First-principles data

We ran DFT-r2SCAN on Ge-for-Mo substitution in amorphous MoN (avg. over sites) (remark: not checked against measurements; a learned potential made the glass; sites were chosen for an easy hop of the host's atom) and found that its defect-pair binding energy with a neighbouring V_Mo (positive: attractive, negative: repulsive) is 0.46 eV.